First-principles data

[r²SCAN with half a core hole] amorphous In-Ga-Zn oxide (In:Ga:Zn = 2:1:1), O atom (neighbours Zn at 1.93 Å (which has 4 O), Zn at 1.95 Å (4 O), In at 2.14 Å (6 O), Ga at 2.16 Å (5 O); 3.12 Å from the defect) at an O vacancy (charge 0; the missing O was bonded to 1 Ga and 2 Zn; nearest metals Ga at 1.6 Å, Zn at 1.6 Å, Zn at 2.8 Å, Zn at 3.0 Å and Zn at 3.3 Å), 1 eV broadening, energy scale calibrated to ZnO's measured peak (remark: not checked against measurements; a learned potential made the glass): peak cross-section of the O K-edge absorption (1st of 2 peaks) = 0.94 Mb, peak cross-section of the O K-edge absorption (2nd of 2 peaks) = 1.04 Mb